First-principles data

Co(iPr-amd) adsorbed on Co/Si-terminated CoSi2(110), iPr-amd: N,N'-diisopropylacetamidinate
functional: rev-vdW-DF2
net atoms-in-molecules (AIM) charge of the adsorbate: -0.60 e
adsorption-induced work function change at a coverage of one adsorbate per 1.62 nm²: -1.03 eV
highest adsorbate normal-mode frequency (harmonic approximation): 3118 cm^-1